* substitutional N on an O site with added H near the amorphous HfO2/amorphous InGa3Zn2O8 interface, 0.6 Å into the amorphous InGa3Zn2O8 from interface 1: hybrid DFT (HSE06) (remark: one site in one model; a metastable level; the glass itself may hold the carrier; the passivant doesn't stay bonded at the defect; includes a wider rearrangement of the stack; this method missed its lab check) thermodynamic charge-state transition energy (+4/+3) measured from the valence band top of amorphous InGa3Zn2O8 2.85 eV, thermodynamic charge-state transition energy (+3/+2) measured from the valence band top of amorphous InGa3Zn2O8 2.55 eV
* oxygen interstitial near the heterointerface of an amorphous Al2O3 film on amorphous InGa3Zn2O8, 4.4 Å into the amorphous InGa3Zn2O8 from interface 1, bonded to 1 In + 2 O at charge +2, bonded to 1 Ga + 1 In + 1 Zn at charge -2: DFT (r2SCAN) (remark: one site in one model; the glass itself may hold the carrier; its depth differs with its charge; the same calculation in HSE06 missed its lab check) thermodynamic charge-state transition energy (+2/+1) measured from the valence band top of amorphous InGa3Zn2O8 0.08 eV, thermodynamic charge-state transition energy (+1/0) measured from the valence band top of amorphous InGa3Zn2O8 0.26 eV